## α-cristobalite SiO$_{2}$(101) with a single-silanol density of 4.9 nm⁻², band of the O-H stretch of weakly hydrogen-bonded OH bonded to Si (one mode per cell) at the reacting site after the step Si-O-H* + HfCl4 → Si-O-HfCl3* + HCl (earlier: SiCl4 binds at O-H and loses Cl as HCl, then H2O replaces the grafted group's Cl with OH, releasing HCl (three times)), A$_{cell}$ = 1.6 nm²
r2SCAN+rVV10 results
remark: such values missed their lab check in r2SCAN+rVV10; the product may have lower forms
harmonic wavenumber: 3603 1/cm
harmonic wavenumber with deuterium substituted for hydrogen: 2624 1/cm